First-principles data

- monoclinic Zn3Cd4SeTe6 (No. 8): GGA-PBEsol m_e* 0.06 m0
- In4AlP5 (Imm2), at 8 GPa: GGA-PBE m_e* 0.12 m0